Simulation summary

According to r²SCAN, α-phase Ga₂O₃ (space group R-3c) with 6.25% of the Ga atoms replaced by Zr (2.6×10²¹ cm⁻³) (periodic dopants in the neutral charge state, lattice vectors of the r2SCAN-relaxed undoped host, spin-orbit effects omitted) (remark: the same calculation in HSE06 missed its lab check) has a Drude effective mass in the c direction of the dopant-free host with the same number of electrons in rigid bands of 0.563 m_0 and a basal-plane (⊥ c) electron conductivity mass of the pristine host under equivalent rigid-band n-type doping of 0.526 m_0.
According to r²SCAN, InGaZnO4 (R3m) with Ge on 4% of the In sites (4.9×10²⁰ cm⁻³) (crystal with Ga and Zn in separate layers, periodic array of neutral dopants, at the undoped r2SCAN lattice, no spin-orbit coupling) (remark: the same calculation in HSE06 missed its lab check) has a Drude effective mass in the c direction of the dopant-free host with the same number of electrons in rigid bands of 0.355 m_0 and a basal-plane (⊥ c) electron conductivity mass of the pristine host under equivalent rigid-band n-type doping of 0.354 m_0.
At the TASK on r²SCAN geometries level, 4H-SiC (P63mc) with Bi on 1.56% of the C sites (7.6×10²⁰ cm⁻³) (periodic array of neutral dopants, site beside 4 Si (hexagonal), at the undoped r2SCAN lattice, site symmetry 3m, no spin-orbit coupling) (remark: the same calculation in HSE06 missed its lab check; another form is close in energy, and other methods may prefer it) shows a Drude effective mass in the c direction of the dopant-free host with the same number of electrons in rigid bands of 0.497 m_0 and a basal-plane (⊥ c) electron conductivity mass of the pristine host under equivalent rigid-band n-type doping of 0.373 m_0.
According to LAK on r²SCAN geometries, α-phase Ga₂O₃ (space group R-3c) with 3.12% of the Ga atoms replaced by Ce (1.3×10²¹ cm⁻³) (periodic dopants in the neutral charge state, lattice vectors of the r2SCAN-relaxed undoped host, spin-orbit effects omitted) (remark: the same calculation in HSE06 missed its lab check; dopant states pin the Fermi level, so the carrier count is an estimate) has a Drude effective mass in the c direction of the dopant-free host with the same number of electrons in rigid bands of 0.298 m_0 and a basal-plane (⊥ c) electron conductivity mass of the pristine host under equivalent rigid-band n-type doping of 0.287 m_0.
At the LAK on r²SCAN geometries level, Cd-doped GaAlAs₂ (P-4m2, 6.25% of Ga sites substituted, 6.8×10²⁰ cm⁻³) (ordered alloy, periodically repeated neutral dopants, lattice constants fixed at the undoped r2SCAN values, no SOC) (remark: the same calculation in HSE06 missed its lab check) shows an optical mass for E ∥ c in the rigid-band model of the undoped crystal at matched hole density of 0.498 m_0 and a rigid-band in-plane (⊥ c) optical effective mass of the undoped host at the same hole density of 0.499 m_0.
At the HSE06 on r²SCAN geometries level, InAlP₂:Te (space group P-4m2) with Te substituting 6.25% of P, [Te_P] = 1.4×10²¹ cm⁻³ (ordered alloy, periodically repeated neutral dopants, lattice constants fixed at the undoped r2SCAN values, no SOC) (remark: this method missed its lab check) shows a Drude effective mass in the c direction of the dopant-free host with the same number of electrons in rigid bands of 0.365 m_0 and a basal-plane (⊥ c) electron conductivity mass of the pristine host under equivalent rigid-band n-type doping of 0.487 m_0.
At the LAK on r²SCAN geometries level, InGaZnO4 (R3m) with Sc on 11.1% of the Zn sites (1.4×10²¹ cm⁻³) (crystal with Ga and Zn in separate layers, periodic array of neutral dopants, at the undoped r2SCAN lattice, no spin-orbit coupling) (remark: the same calculation in HSE06 missed its lab check) shows a Drude effective mass in the c direction of the dopant-free host with the same number of electrons in rigid bands of 0.518 m_0 and a basal-plane (⊥ c) electron conductivity mass of the pristine host under equivalent rigid-band n-type doping of 0.444 m_0.
According to r²SCAN, phosphorus-doped P6₃mc ZnO with 1.39% substitution on the zinc sublattice (5.9×10²⁰ dopant atoms/cm³) (neutral dopant in a 3m configuration, repeated periodically, cell clamped at the dopant-free r2SCAN lattice, SO coupling ignored) (remark: the same calculation in HSE06 missed its lab check) has a Drude effective mass in the c direction of the dopant-free host with the same number of electrons in rigid bands of 0.509 m_0 and a basal-plane (⊥ c) electron conductivity mass of the pristine host under equivalent rigid-band n-type doping of 0.530 m_0.
According to LAK on r²SCAN+rVV10 geometries, γ-InSe (R3m) with Cd on 3.12% of the In sites (5.3×10²⁰ cm⁻³) (bulk layered crystal, periodic array of neutral dopants, site beside 3 Se and 1 In (in its layer's lower half, along z), at the undoped r2SCAN+rVV10 lattice, site symmetry 3m, no spin-orbit coupling) (remark: the same calculation in HSE06 missed its lab check; another form is close in energy, and other methods may prefer it) has an optical mass for E ∥ c in the rigid-band model of the undoped crystal at matched hole density of 0.254 m_0 and a rigid-band in-plane (⊥ c) optical effective mass of the undoped host at the same hole density of 1.41 m_0.
At the r²SCAN level, aluminum-doped Zn₂SnO₄ (P₄₁₂₂) (Al on 3.12% of Zn sites, 7.7 × 10²⁰ Al atoms per cm³) (uncharged dopants in a regular array, each next to 6 oxygen atoms, r2SCAN lattice as before doping, SOC ignored) (remark: the same calculation in HSE06 missed its lab check) shows a Drude effective mass in the c direction of the dopant-free host with the same number of electrons in rigid bands of 0.403 m_0 and a basal-plane (⊥ c) electron conductivity mass of the pristine host under equivalent rigid-band n-type doping of 0.397 m_0.
According to r²SCAN, GaN (P63mc) with Hf on 2.78% of the Ga sites (1.2×10²¹ cm⁻³) (periodic array of neutral dopants, at the undoped r2SCAN lattice, no spin-orbit coupling) (remark: the same calculation in HSE06 missed its lab check) has a Drude effective mass in the c direction of the dopant-free host with the same number of electrons in rigid bands of 0.429 m_0 and a basal-plane (⊥ c) electron conductivity mass of the pristine host under equivalent rigid-band n-type doping of 0.482 m_0.
At the LAK on r²SCAN geometries level, CdS:In (wurtzite, P63mc) with In_Cd on 6.25% of the Cd sublattice, 1.2×10²¹ cm⁻³ (periodic impurity array (q = 0), undoped r2SCAN+rVV10 latt. params., w/o SOC) (remark: the same calculation in HSE06 missed its lab check) shows a Drude effective mass in the c direction of the dopant-free host with the same number of electrons in rigid bands of 0.490 m_0 and a basal-plane (⊥ c) electron conductivity mass of the pristine host under equivalent rigid-band n-type doping of 0.518 m_0.